Simulation summary

Compound & Space group & Theory & Remark & E$_f$ [eV/atom] \\
\hline
YPtInAl$_4$ & #123 & SevenNet-l3i5 (machine-learned potential) & - & -0.60 \\
ordered Mg$_{0.5}$Cd$_{0.5}$O & #59 & GGA-PBEsol & - & -1.89 \\
La$_6$MoS$_{12}$ & #148 & r²SCAN & - & -2.02 \\
CaNi$_2$Si & #166 & rSCAN & - & -0.53 \\
BaSnZnSb$_2$ & #36 & vdW-DF3-opt2 & - & -0.48 \\
PdNiO$_2$ & #166 & HSE & doubtful: the run may have ended in a false, metastable or unconverged electronic or spin state & -0.62 \\
BaBi & P-6m2 & PET-OMAD-S (machine-learned potential) & - & -0.87 \\
InB4NAs4 & R3m & HSE & - & -0.11 \\
ordered Sn$_{0.125}$Ge$_{0.75}$Si$_{0.125}$ & #156 & HSE & - & 0.07 \\
Hg3CdSe4 & R3m & r²SCAN & - & -0.38 \\
PdCo3GeSi3 & R3 & DFT-LDA & doubtful: it includes the strain energy of another functional's geometry & -0.53 \\
RbVOBr2Cl2 & C2 & r²SCAN & - & -1.73 \\